crystal, space group, system, method, remark, result
cubic Nb2MoIr, Fm-3m, -, hybrid DFT (HSE06), -, elastic constant C44 108.2 GPa; Poisson's ratio (Hill average) 0.310; longitudinal speed of sound in a polycrystal 5.850 km/s; transverse speed of sound in a polycrystal 3.072 km/s; elastic Debye temperature 405.0 K
tetragonal Ta5Cu3, P4/mmm, -, PET-OMAD-S (machine-learned potential), -, elastic constant C44 84.21 GPa; Poisson's ratio (Hill average) 0.367; longitudinal speed of sound in a polycrystal 4.126 km/s; transverse speed of sound in a polycrystal 1.890 km/s; elastic Debye temperature 255.2 K
trigonal CaAg2S2, P-3m1, -, PET-MAD-S 1.6 (machine-learned potential), -, elastic constant C44 23.12 GPa; Poisson's ratio (Hill average) 0.342; longitudinal speed of sound in a polycrystal 4.209 km/s; transverse speed of sound in a polycrystal 2.063 km/s; elastic Debye temperature 250.6 K
tetragonal Zr2Pd2InP, I-42d, -, PET-OMAD-S (machine-learned potential), -, elastic constant C44 51.41 GPa; Poisson's ratio (Hill average) 0.340; longitudinal speed of sound in a polycrystal 5.017 km/s; transverse speed of sound in a polycrystal 2.472 km/s; elastic Debye temperature 307.9 K
tetragonal Y2IrZn, P4/mmm, -, SevenNet-l3i5 (machine-learned potential), -, elastic constant C44 26.55 GPa; Poisson's ratio (Hill average) 0.373; longitudinal speed of sound in a polycrystal 3.710 km/s; transverse speed of sound in a polycrystal 1.671 km/s; elastic Debye temperature 201.2 K
cubic Ni7Hg, Fm-3m, -, DFT (PBEsol), -, elastic constant C44 121.4 GPa; largest spin moment on one atom 0.545 μB; Poisson's ratio (Hill average) 0.317; longitudinal speed of sound in a polycrystal 5.387 km/s; transverse speed of sound in a polycrystal 2.791 km/s; elastic Debye temperature 411.4 K
CoPdSi2, P4mm, -, MACE-MPA-0 (machine-learned potential), -, elastic constant C44 79.07 GPa; Poisson's ratio (Hill average) 0.373
rhombohedral BaP2HfO6, R-3, -, MACE-MPA-0+D3(BJ) (machine-learned potential), doubtful: it relaxed to a cell whose proportions differ from the given one's by over 8%, elastic constant C44 37.27 GPa; Poisson's ratio (Hill average) 0.292; longitudinal speed of sound in a polycrystal 4.866 km/s; transverse speed of sound in a polycrystal 2.639 km/s; elastic Debye temperature 356.0 K
trigonal CdHgZnSe3, P3m1, -, MACE-MPA-0 (machine-learned potential), -, elastic constant C44 12.84 GPa; Poisson's ratio (Hill average) 0.346; longitudinal speed of sound in a polycrystal 3.232 km/s; transverse speed of sound in a polycrystal 1.567 km/s; elastic Debye temperature 172.3 K
trigonal W5AlN6, P3m1, -, MACE-MPA-0 (machine-learned potential), -, elastic constant C44 56.16 GPa; Poisson's ratio (Hill average) 0.346; longitudinal speed of sound in a polycrystal 4.855 km/s; transverse speed of sound in a polycrystal 2.354 km/s; elastic Debye temperature 347.8 K
HfMoSi3C5, P3m1, -, PET-MAD-S 1.6 (machine-learned potential), -, elastic constant C44 66.62 GPa; Poisson's ratio (Hill average) 0.289; longitudinal speed of sound in a polycrystal 7.587 km/s; transverse speed of sound in a polycrystal 4.133 km/s; elastic Debye temperature 600.6 K
hexagonal Co5Al, P-62m, -, EAM (force field), -, elastic constant C44 99.51 GPa; Poisson's ratio (Hill average) 0.266; longitudinal speed of sound in a polycrystal 6.211 km/s; transverse speed of sound in a polycrystal 3.509 km/s; elastic Debye temperature 525.8 K
cubic Hg4P6N12O, I-43m, -, DFT (LDA), -, elastic constant C44 54.74 GPa; Poisson's ratio (Hill average) 0.377; longitudinal speed of sound in a polycrystal 6.031 km/s; transverse speed of sound in a polycrystal 2.678 km/s; elastic Debye temperature 386.2 K
hexagonal Sc3IrCu2Al3, P-62m, -, MACE-MPA-0 (machine-learned potential), -, elastic constant C44 61.04 GPa; Poisson's ratio (Hill average) 0.298; longitudinal speed of sound in a polycrystal 5.057 km/s; transverse speed of sound in a polycrystal 2.711 km/s; elastic Debye temperature 348.9 K
CClN, I4mm, at 1.5 GPa, rVV10, -, elastic constant C44 -3.42 GPa
AsSeBr, P63mc, -, PET-OMAD-S+D3(BJ) (machine-learned potential), -, elastic constant C44 17.66 GPa; Poisson's ratio (Hill average) 0.270
hexagonal TaRuGe, P-6m2, -, PET-OMAD-S (machine-learned potential), -, elastic constant C44 56.72 GPa; Poisson's ratio (Hill average) 0.346; longitudinal speed of sound in a polycrystal 4.957 km/s; transverse speed of sound in a polycrystal 2.403 km/s; elastic Debye temperature 325.7 K
Zr5In2C3, R-3m, -, PET-OMAD-S (machine-learned potential), -, elastic constant C44 76.50 GPa; Poisson's ratio (Hill average) 0.222; longitudinal speed of sound in a polycrystal 5.741 km/s; transverse speed of sound in a polycrystal 3.431 km/s; elastic Debye temperature 440.5 K
tetragonal Pt8Li, I4/mmm, -, MACE-MPA-0 (machine-learned potential), -, elastic constant C44 92.26 GPa; Poisson's ratio (Hill average) 0.356; longitudinal speed of sound in a polycrystal 4.046 km/s; transverse speed of sound in a polycrystal 1.915 km/s; elastic Debye temperature 259.2 K
tetragonal Mn5SeTe4, I-4m2, on the lattice of Cd5SeTe4, DFT (r2SCAN), -, elastic constant C44 18.76 GPa; largest spin moment on one atom 4.700 μB; Poisson's ratio (Hill average) 0.294; longitudinal speed of sound in a polycrystal 3.410 km/s; transverse speed of sound in a polycrystal 1.842 km/s; elastic Debye temperature 189.2 K
tetragonal Ir8Si, I4/mmm, on the lattice of Ni8Si, MACE-MPA-0 (machine-learned potential), -, elastic constant C44 469.0 GPa; Poisson's ratio (Hill average) 0.361; longitudinal speed of sound in a polycrystal 8.213 km/s; transverse speed of sound in a polycrystal 3.834 km/s; elastic Debye temperature 580.9 K
hexagonal CaPt3Si2, P6/mmm, -, SevenNet-l3i5 (machine-learned potential), -, elastic constant C44 38.35 GPa; Poisson's ratio (Hill average) 0.366; longitudinal speed of sound in a polycrystal 4.350 km/s; transverse speed of sound in a polycrystal 1.998 km/s; elastic Debye temperature 259.1 K
tetragonal MgCuP, P4/nmm, -, PET-OMat-S (machine-learned potential), -, elastic constant C44 53.81 GPa; Poisson's ratio (Hill average) 0.289; longitudinal speed of sound in a polycrystal 5.952 km/s; transverse speed of sound in a polycrystal 3.243 km/s; elastic Debye temperature 434.8 K
tetragonal Nb5WCr4, P4/mmm, -, PET-OMat-S (machine-learned potential), -, elastic constant C44 23.03 GPa; Poisson's ratio (Hill average) 0.404; longitudinal speed of sound in a polycrystal 5.307 km/s; transverse speed of sound in a polycrystal 2.127 km/s; elastic Debye temperature 288.1 K